DFT-r2SCAN predicts that MgCd2Se3 [Imm2] has a volume per atom of 27.9 Å³/atom.
DFT-r2SCAN predicts that Sr2Zn3As2O2 [I4/mmm] has a volume per atom of 17.6 Å³/atom.
r²SCAN+U predicts that Mg8Mn3O11 [R-3m] has a volume per atom of 9.8 Å³/atom.
r²SCAN+rVV10 gives Ag2Ga2SeS3 [C2] a volume per atom of 22.0 Å³/atom.